formula & space group & method & remark & electron effective mass [m_e] \\
\hline
PbGaAlS4 & P4/nbm & GGA-PBEsol & - & 0.21 \\
KPbIrH6 & P3m1 & GGA-PBEsol & - & 0.69 \\
Al2SSe2 & I41md & LDA & - & 0.36 \\
ordered Al$_{0.5}$Ga$_{0.5}$AsO$_{4}$ & I$\bar{4}$m2, #119 & PBEsol+D3 & - & 0.24 \\
GeMgO$_{4}$Zn & Imma, #74 & r2SCAN+D3(BJ) & - & 0.29 \\
CdMnTe2 & Pmm2 & HSE & not the ground state & 0.11 \\
CsMgNaSe$_{2}$ & I$\bar{4}$m2, #119 & optB88-vdW & - & 0.23 \\
ordered LiGaSe$_{0.5}$S$_{0.5}$Te & P1, #1 & LDA & doubtful & 0.24 \\
ordered BeGeP$_{1.5}$Sb$_{0.5}$ & C2, #5 & TASK & - & 0.39 \\
NaCuZnSnSe4 & I-4 & r²SCAN & - & 0.11 \\
Li3H2F & P-3m1 & PBEsol+D3(BJ) & - & 0.49 \\
ordered In$_{0.5}$Al$_{0.5}$Sb$_{0.25}$As$_{0.75}$ & P$\bar{4}$m2, #115 & r²SCAN & - & 0.07 \\